[Au(C2H3N3)2(H2O)2]3+ in water, square planar, singlet, ligand bound by 2 ring N, protonated at ring N ×2; ligand, in any protonation state: 1,2,4-triazole | B3LYP-D4/C-PCM with 12 explicit outer waters | average distance from gold to the nitrogen donor in the ligand's ring: 2.001 Å | average Au–Ow bond distance: 2.010 Å | H-bond count with outer waters (solute as donor): 6 | number of hydrogen bonds donated to the solute by outer-shell water molecules: 2